formula	space group	case	functional	calculated smallest direct gap [eV]
(001)-oriented ordered Sn0.25Ge0.75 surface	Cmcm	d_slab = 4.2 Å, hydrogen termination	HISS	2.860
Ga5As4Sb	I-4m2	-	r²SCAN+D3(BJ)	0.533